Simulation summary

crystal	system	theory	remark	NQCC C_Q for Ga-71 [MHz]
reduced-density amorphous InGaZnO4 (ρ = 5.53 g cm⁻³)	Ga atom (bonded to 5 O at 1.91 to 2.19 Å), non-defective cell, melt-quench realization 2	r²SCAN with semicore states	such values missed their lab check; a learned potential made the glass	10.5